{"formula": "NbW4S10", "sg": "Cm", "case": "sheet, 1 layer", "xc": "rVV10", "cleavage energy [J/m2]": 0.49}
{"formula": "Sb₂AsSe₂", "sg": "C2/m", "xc": "rVV10", "DOS within ~0.4 eV of EF [states/eV per atom]": 0.097}